Calculations on In substituting for Ga in La6AuGa (C2/m) (1 in 4) with AM05 (remark: doubtful: the cells may differ in a second way, such as a distortion that only some of them made, so their differences needn't come from the stated change) yield a mean density of states in a window of roughly ±0.4 eV centred on EF of 1.261 states/eV per atom.

With rev-vdW-DF2, we obtain for a 2D slab of Pt4S3Se5 a calculated maximum gap around the Fermi energy of 1.378 eV and a calculated occupied-unoccupied gap of 1.378 eV.

With r²SCAN, we obtain for a neutral C interstitial defect (C_i) in tetragonal AlMoV4 (P4/mmm) (24-atom supercell) a max. displacement of host atoms of 0.327 angstrom.

Calculations on a (010)-oriented surface of orthorhombic NaO (Immm) (t_film = 9.7 Å) with GGA-PBEsol yield an EA of 2.14 eV.